## MgMoN₂ in P6₃/mmc, (0001) in-plane biaxial strain of +1%
TASK results
calculated E_gap: 0.69 eV